gaseous Ru(allyl)I⁺, doublet, cation of: (allyl)iodoruthenium / ωB97X-D3(BJ) (remark: a ground state's spin is unsure) / Hirshfeld charge of the ruthenium atom 0.61 e / Hirshfeld charge on the C3H5 (allyl) ligand 0.28 e / Hirshfeld charge of the iodine atom 0.11 e / net Hirshfeld spin population at the Ru site 0.92 / Hirshfeld spin population on the allyl ligand -0.02 / net Hirshfeld spin population at the I site 0.11
Si(100)-(2×1), with one Cl on each dimer atom, C atom (in C6H10; bonded to 2 C, and to Cl of the surface) of reacted 3-hexyne (turned into C6H10Cl (with Cl from the slab, on Si)), coverage 0.85 per nm² / PBEsol ΔSCF on r²SCAN+rVV10 geometries (remark: not checked against measurements; other products may be lower) / core-level C 1s binding-energy shift (relative to C bonded to 2 C in gaseous hexyne) 0.81 eV
surface reaction cyclo[C(CHCH2)CHCHCHCH](ads) → cyclo[C(CHCH)CHCHCHCH](ads) + H(ads) on Ru(10-11) / harmonic transition-state theory on rev-vdW-DF2 (remark: this method missed its lab check on barriers) / decadic logarithm of the forward rate coefficient in s⁻¹ at 200 °C 9.8 / decadic logarithm of the forward rate coefficient in s⁻¹ at 300 °C 10.4 / decadic logarithm of the forward rate coefficient in s⁻¹ at 400 °C 10.8 / log10 of the backward rate constant in site⁻¹ s⁻¹ at 300 °C and unit coverages 7.0
N on O's site with added H near the interface of amorphous SiO2 on amorphous InGaZnO4 (model 2), 1.5 Å into the amorphous InGaZnO4 from interface 1 / r²SCAN (remark: one site in one model; a metastable level in HSE06; the glass itself may hold the carrier; the passivant doesn't stay bonded at the defect; includes a wider rearrangement of the stack; an unsure charge correction; its depth differs with its charge; the same calculation in HSE06 missed its lab check) / (+3/+2) charge transition level above the VBM of amorphous InGaZnO4 1.07 eV / (+2/+1) charge transition level above the VBM of amorphous InGaZnO4 0.64 eV
layered hexagonal GaN alloyed with Sc (50% of the cation sublattice), flat layers imposed, εxx = εyy = +1% referred to the wurtzite phase's (0001) plane, one SQS realization, Ga24Sc24N48 / r²SCAN+rVV10 (remark: not checked against measurements) / total energy relative to the wurtzite-structure film 127.1 meV per formula unit
wurtzite-structure GaN containing 12.5 at.% lithium and 12.5 at.% tantalum relative to total cations, single-domain, fully relaxed Ga36Li6Ta6N48 supercell, one special quasi-random structure / LDA (remark: the same calculation in r2SCAN+rVV10 missed its lab check; the gap is narrow, which makes responses unsure) / piezoelectric coefficient d31 -1.8 pm/V / piezoelectric coefficient d15 -3.0 pm/V
Ta-doped coincidence interface between Ru(0001) and Ti(0001), 1.01 nm² of interface per solute atom, supercell with 16:13 surface cells, rotation angle 13.9°, in-plane strains in Ti of 2.2% and 2.2% / RPBE (remark: not checked against measurements; an idealized interface, with no sites tried inside the Ti) / E_seg at the most favorable segregation site, relative to a substitutional site in bulk Ru (negative if bound) -0.22 eV
regular Al-O bond near the interface of Al2O3 on cation-terminated In0.5Ga0.5As(001), 1.3 Å into the amorphous Al2O3 from interface 1, the upper cation-terminated (001) face of In0.5Ga0.5As against Al2O3, total charge 0, reaction: among the atoms of Al-O + H2, a step that breaks Ga-O, O-Al, O-Al and H-H and forms Ga-H, In-O and O-H / HISS (remark: one path at one site in one model; the start differs between HSE06 and r2SCAN; not checked against measurements) / EFS − EIS 1.24 eV
beta-carborundum, Y incorporated on the C sublattice, defect charge +3, Y in a relaxed off-site position, scattering by free carriers excluded, 1e20 defects per cm³ / HSE06 (partly with r²SCAN force constants) + T-matrix and Boltzmann transport (remark: the same calculation in r2SCAN missed its lab check on dopants that give free carriers; the defect's scattering is probably a little low; may not be converged in the phonon mesh; from a small supercell, whose images affect the defect strongly) / 200 K lattice thermal conductivity 168 W/(m K) / 400 K lattice thermal conductivity 117 W/(m K) / 600 K lattice thermal conductivity 93.0 W/(m K)
pristine (001) facet of m-HfO2, O atom (bonded to C, and to Hf of the surface) of intact adsorbed acetic acid, 0.95 nm⁻² coverage / PBEsol ΔSCF on r²SCAN+rVV10 geometries (remark: its lab check passed, but had no case like this; the surface is metastable, as it has a lower form; at best metastable, as a reacted form is lower; a bond of the surface opens) / O 1s BE (vs. E_vac of the adsorbate-free surface, one-point calibration to experiment) 537.35 eV / O 1s core-level shift with respect to the substrate line 1.17 eV
wurtzite-structure AlN containing 8.33 at.% lithium and 16.7 at.% titanium relative to total cations, unstressed, disorder represented by a single Al36Ti8Li4N48 quasirandom cell / r²SCAN+rVV10 / calculated density 3.320 g cm⁻³ / effective polar phonon frequency normal to the c axis 631 cm⁻¹ / effective polar phonon frequency along c 561 cm⁻¹
C in place of one Si atom 1.9 Å below the Si-terminated TaSi2(10-12) surface, C relaxes off the site / r²SCAN+rVV10 on rescaled rev-vdW-DF2 geometries (remark: the same calculation in rev-vdW-DF2 missed its lab check on pure metals) / ΔEf(C_Si) vs. CH4(g) − 2 H2(g) and solid Si 3.33 eV / E_seg (vs. equivalent site 4.2 Å deep, negative when this site is preferred) -1.18 eV
non-crystalline In–Ga–Zn oxide with [In]:[Ga]:[Zn] = 2:1:2, Zn atom (bonded to 4 O at 1.95 to 2.02 Å), quenched structure 3, no defects / LAK on r²SCAN geometries (remark: such values missed their lab check; a learned potential made the glass; the sign means little, as η is near 1) / ⁶⁷Zn quadrupolar coupling constant C_Q -14.2 MHz
gas-phase dissociative ionization e⁻ + RuCpCl(CO) → RuCp(CO)⁺ + Cl + 2 e⁻ / B2GP-PLYP-D3(BJ)//ωB97X-D3(BJ) (remark: not checked against measurements) / minimum energy thermochemically required for the reaction at 0 K 10.53 eV
lone Al atom on a substrate-free pristine 1H-WS2 single layer / HSE06+rVV10 on r²SCAN+rVV10 geometries (remark: not checked against measurements) / through-plane migration barrier across the sheet from the landing site 4.04 eV
dissociative electron capture by gaseous MnI3 to give MnI2 + I⁻ / r²SCAN-D4//ωB97X-D3(BJ) (remark: not checked against measurements) / minimum energy thermochemically required for the reaction at 0 K -1.99 eV
Al-doped monoclinic ZrO2 (P21/c) with Al on 6.25% of cation sites and charge-compensating vacancies on 1.56% of O sites, Zr30Al2O63 SQS supercell, one configuration, matched to the polar phase's (111) plane at +3% biaxial strain, own lowest-energy orientation / GGA-PBEsol (remark: not checked against measurements) / one third of the trace of the static dielectric tensor at fixed strain 31.8 / clamped static out-of-plane κ for a long axis about 55° and a 2-fold axis about 55° to the film normal, the normal lying in the obtuse angle 21.1 / tr(ε∞)/3 5.32 / ε_min^S (static, smallest principal value) 19.3 / intermediate principal static dielectric constant at constant strain 23.3 / largest principal static εr at constant strain 52.7
MoBr_ads → Mo_ads + Br_ads on the (321) surface of molybdenum / rev-vdW-DF2 (remark: this method missed its lab check; no saddle, as the path falls straight to the products) / activation energy along the proposed path, from the adsorbed reactant 0.08 eV
amorphous InGaZnO4 of low density (5.24 g/cm³), O atom (bonded to 1 In and 2 Ga at 1.83 to 2.07 Å), defect-free, quenched sample 4 / r²SCAN with semicore states (remark: such values missed their lab check; a learned potential made the glass) / ¹⁷O quadrupole coupling C_Q (eQV_zz/h) 4.70 MHz
high-Σ asymmetric grain boundary in fcc Cu (Σ75, 52.2°, planes (3 -4 0)/(2 -11 10)) with interstitial F, MLIP stability rank 45/62 (rank 1 most stable), solute coverage 1.04 atoms/nm² / LAK + Landauer transport (remark: the same calculation in r2SCAN missed its lab check on pure metals' clean boundaries; the solute changed the boundary's structure) / impurity-induced excess boundary resistance (resistance × area) 0.121 fΩ m² / resistance-area product 0.323 fΩ m² / average electron reflection coefficient 27.3 % / Landauer–Büttiker conductance per unit area 0.8474 ×10¹⁵ S/m²
gallium monoarsenide (GaAs), defect pair of Si incorporated on the Ga sublattice and a vacant Ga site, charge -2, atom: As with 3 Ga at 2.42 Å, 2.2 Å from the defect / PBEsol ΔSCF on r²SCAN geometries (remark: such values missed their lab check; one k-point can split like atoms by about 0.3 eV) / As 3d core-level binding energy shift from the defect-free crystal -1.05 eV
a-SiO2 (4.1 OH/nm²), C atom (in C6H14NSi; bonded to 3 H and Si; one of 2 alike) of the adsorbed product of the step O-H* + SiMe3(NC4H8) → O-SiMe2(NC4H8)* + CH4, 0.69 nm⁻² coverage / r²SCAN on r²SCAN+rVV10 geometries (remark: one small patch, and a learned potential made the glass; the surface is metastable, as it has a lower form; the product may have lower forms) / ground-state QTAIM charge of C -0.70 e / Bader charge on core-ionised C, counting the hole's positive charge -1.40 e / change in adsorbate Bader electron population from the ground state to the core-hole state (overestimates electron transfer) 0.08
bare cubic TaN(100), distorted, O atom (bonded to H and C, and to Ta of the surface) of intact adsorbed acetic acid, coverage 0.65 per nm² / r²SCAN ΔSCF on r²SCAN+rVV10 geometries (remark: its lab check passed, but had no case like this; the thin slab distorts; the surface is metastable, as it has a lower form; the slab is probably too thin, so it may be 0.4 eV off; at best metastable, as a reacted form is lower) / binding energy Eb of the oxygen 1s level with respect to the Fermi energy after calibration to one experimental line 533.66 eV
an adlayer of CH3O on Sc/Si-terminated ScSi(010) (axes c < a < b), 1.16 nm² cell / RPBE//rev-vdW-DF2 (remark: not checked against measurements; the program warned about an electronic state) / average formation energy ΔE_form per adsorbed species at 4.3 adsorbates/nm², with gaseous CH4, H2O and H2 as references -0.10 eV / average formation energy ΔE_form per adsorbed species at 6.0 adsorbates/nm², with gaseous CH4, H2O and H2 as references -0.04 eV / average formation energy ΔE_form per adsorbed species at 6.9 adsorbates/nm², with gaseous CH4, H2O and H2 as references 0.06 eV
CH3N(C)CH2CH2N(CH3)CH3 adsorbed on Al/Ni-terminated NiAl(110) / optB88-vdW//rev-vdW-DF2 (remark: the same calculation in rev-vdW-DF2 missed its lab check) / energy of formation from CH4(g), NH3(g) and H2(g) 5.67 eV
perovskite (SrHfO3)_8 cell with Y occupying 1 and Ta occupying 1 of the Hf positions, most stable configuration found, cell and ions fully relaxed, P-1 symmetry / HSE06 on r²SCAN+rVV10 geometries (remark: not checked against measurements) / calculated energy band gap 4.9 eV
the reaction CH3N(CH)CH2* → CH3NCH2* + CH* on Al/Rh-terminated RhAl(110) / rev-vdW-DF2 (remark: not checked against measurements) / reaction energy at infinite separation of the adsorbed species 0.44 eV
W [Pm-3n], interstitial H, another low site, H next to 4 W, 1.79 Å from the nearest ideal W site / PBEsol on rescaled r²SCAN geometries (remark: not checked against measurements) / ΔE without ZPE vs. the lowest-energy r2SCAN site (H next to 4 W) 0.24 eV
gaseous WCpH, name: (cyclopentadienyl)hydridotungsten / B2GP-PLYP-D3(BJ)//ωB97X-D3(BJ) (remark: not checked against measurements; spin-contaminated) / vertical EA 0.78 eV
B at the Σ11 (113) symmetric tilt boundary about [1-10] in fcc Ir, interstitial site, solute coverage 2.72 atoms/nm² / LAK + Landauer transport (remark: the same calculation in r2SCAN missed its lab check on pure metals' clean boundaries; may not be converged) / impurity-induced excess boundary resistance (resistance × area) 0.003 fΩ m² / resistance-area product 0.301 fΩ m² / average electron reflection coefficient 37.7 % / Landauer–Büttiker conductance per unit area 1.250 ×10¹⁵ S/m²
[Ru(HO2)(OH)3(H2O)2] in water, octahedral, triplet, ligand bound by 1 O, protonated at O; ligand, in any protonation state: peroxide / ωB97M-V/SMD//B3LYP-D4 with no outer waters / net atomic charge of ruthenium from intrinsic atomic orbitals 1.63 e / HO2 ligand charge (IAO) -0.45 e / average intrinsic atomic orbital (IAO) charge per OH ligand -0.50 e / average IAO charge per water ligand 0.16 e / highest IAO charge on any H atom 0.442 e / spin population at the Ru center 1.60
gas-phase dissociative ionization e⁻ + WPhF5 → WPhF4 + F⁺ + 2 e⁻ / B2GP-PLYP-D3(BJ)//ωB97X-D3(BJ) (remark: not checked against measurements) / minimum energy thermochemically required for the reaction at 0 K 21.46 eV